Computed values

r²SCAN predicts that Be at an W site in a-W₅₀Si₂₀N₃₀ (averaged over sites) (remark: not checked against measurements; a learned potential made the glass; sites were chosen for an easy hop of the host's atom) has a migration barrier into a neighboring W vacancy of 0.70 eV. RPBE on r2SCAN geometries predicts that B on W's site in amorphous W2C (mean over sites) (remark: not checked against measurements; a learned potential made the glass; sites were chosen for an easy hop of the host's atom) has a migration barrier into a neighboring W vacancy of 1.03 eV.